Calculated properties

Task: estimate the r2SCAN result for Sr5Au6 (Cmmm).
Answer: avg. Bader vol. (Sr) 20.6 Å3 and avg. Bader vol. (Au) 35.3 Å3

Task: estimate the r2SCAN result for CaMg2Au4Al (R-3m).
Answer: avg. Bader vol. (Ca) 13.8 Å3, avg. Bader vol. (Mg) 6.2 Å3, avg. Bader vol. (Au) 30.0 Å3 and avg. Bader vol. (Al) 7.6 Å3

Task: estimate the r2SCAN result for CaPbTeO6 (P312).
Answer: avg. Bader vol. (Ca) 12.7 Å3, avg. Bader vol. (Pb) 14.1 Å3, avg. Bader vol. (Te) 8.6 Å3 and avg. Bader vol. (O) 15.2 Å3

Task: estimate the r2SCAN result for Zr2AgC (R-3m).
Answer: avg. Bader vol. (Zr) 14.5 Å3, avg. Bader vol. (Ag) 26.0 Å3 and avg. Bader vol. (C) 14.6 Å3

Task: estimate the r2SCAN+rVV10 result for RbCaInTe3 (Cmcm).
Answer: avg. Bader vol. (Rb) 30.1 Å3, avg. Bader vol. (Ca) 14.8 Å3, avg. Bader vol. (In) 23.1 Å3 and avg. Bader vol. (Te) 51.2 Å3

Q: What does r2SCAN give for Rb4Ge3B6O17 (Cc)?
A: The avg. Bader vol. (Rb) is 26.8 Å3, the avg. Bader vol. (Ge) is 7.8 Å3, the avg. Bader vol. (B) is 1.3 Å3 and the avg. Bader vol. (O) is 15.7 Å3.

Task: estimate the r2SCAN+rVV10 result for Cs2SbHCl6 (Cm).
Answer: avg. Bader vol. (Cs) 38.1 Å3, avg. Bader vol. (Sb) 18.9 Å3, avg. Bader vol. (H) 2.6 Å3 and avg. Bader vol. (Cl) 32.5 Å3

Task: estimate the r2SCAN result for Ti2V4Ge3C3 (C2/c).
Answer: avg. Bader vol. (Ti) 9.0 Å3, avg. Bader vol. (V) 9.1 Å3, avg. Bader vol. (Ge) 19.2 Å3 and avg. Bader vol. (C) 11.4 Å3

Q: What does r2SCAN give for CaCoPN (P4/nmm)?
A: The avg. Bader vol. (Ca) is 11.9 Å3, the avg. Bader vol. (Co) is 11.5 Å3, the avg. Bader vol. (P) is 12.5 Å3 and the avg. Bader vol. (N) is 16.7 Å3.

Task: estimate the r2SCAN result for Sc4NiRh2Ga (R-3m).
Answer: avg. Bader vol. (Sc) 10.7 Å3, avg. Bader vol. (Ni) 19.6 Å3, avg. Bader vol. (Rh) 25.6 Å3 and avg. Bader vol. (Ga) 21.8 Å3

Q: What does r2SCAN+U give for Ba2MnPtO6 (P-3m1)?
A: The avg. Bader vol. (Ba) is 23.6 Å3, the avg. Bader vol. (Mn) is 6.5 Å3, the avg. Bader vol. (Pt) is 12.6 Å3 and the avg. Bader vol. (O) is 13.1 Å3.

Task: estimate the r2SCAN result for LaNiZnAl (R3m).
Answer: avg. Bader vol. (La) 24.8 Å3, avg. Bader vol. (Ni) 21.7 Å3, avg. Bader vol. (Zn) 20.4 Å3 and avg. Bader vol. (Al) 13.4 Å3

Q: What does r2SCAN give for Cu2Ag7 (I4/mmm)?
A: The avg. Bader vol. (Cu) is 12.2 Å3 and the avg. Bader vol. (Ag) is 17.1 Å3.

Q: What does r2SCAN+U give for KPuGeO5 (C2/c)?
A: The avg. Bader vol. (K) is 18.7 Å3, the avg. Bader vol. (Pu) is 14.9 Å3, the avg. Bader vol. (Ge) is 8.3 Å3 and the avg. Bader vol. (O) is 16.5 Å3.

Q: What does r2SCAN+rVV10 give for C12H20Cl2PtS2 (P21/c)?
A: The avg. Bader vol. (Pt) is 22.4 Å3, the avg. Bader vol. (C) is 8.3 Å3, the avg. Bader vol. (H) is 6.4 Å3, the avg. Bader vol. (S) is 20.5 Å3 and the avg. Bader vol. (Cl) is 31.7 Å3.

Task: estimate the r2SCAN result for Ni2FeTe2 (P21/m).
Answer: avg. Bader vol. (Ni) 12.7 Å3, avg. Bader vol. (Fe) 11.3 Å3 and avg. Bader vol. (Te) 27.0 Å3